First-principles data

| compound | symmetry | case | method | remark | result | experiment |
|---|---|---|---|---|---|---|
| CsKAgSb | Ama2 | neutral Ag-on-K antisite, 32-atom cell | DD-r2SCANH | - | calculated largest energy gap near the Fermi level 2.035 eV; calculated energy of the lowest unoccupied state relative to the highest occupied state 2.035 eV | - |
| low-cristobalite BeF2 | - | - | LDA | doubtful: it includes the strain energy of another functional's geometry | formation energy per atom -3.40 eV per atom | BeF2 (phase not stated): formation enthalpy = -1026.8 kJ/mol (298 K) |
| AgZn2MnS4 | I-42m | Al substituting for Zn, 1 in 8 | HSE06 | - | ΔE_sub -2.11 eV | - |
| Hf4MnFe3(110) | P4/mmm, no. 123 | 4.4 Å thin film | PBEsol+SOC | - | work function Φ 4.05 eV | - |
| Sc2CF2 MXene | P-3m1 | - | HSE06 | - | length of lattice vector a 3.275 Å; cell length c 7.163 Å; ρ_calc 3.493 g/cc; average nearest-neighbor distance 2.212 Å; average distance d_avg from Sc to the 6 nearest atoms 2.234 Å | - |
| La2Pd2Ge | P4/mbm | (100) surface, 11.3 Å film | r²SCAN | - | surface energy 1.02 J/m2 | - |
| Ag2Cu3 | - | (101) film, t ≈ 8 Å, outermost Ag atoms replaced with Ti | PBEsol | - | DOS near EF (about ±0.2 eV) 0.669 states/eV per atom; near-EF spin polarization 10.80 %; max. atomic spin moment ms 0.438 Bohr magnetons | - |
| YCuO3 | Pnma, no. 62 | neutral O self-interstitial, supercell size: 40 atoms | r²SCAN | - | M_tot per cell 0.000 Bohr magnetons | - |